DFT results

According to HSE06, V2OF4 (space group No. 15) has a calculated band gap of 2.7 eV.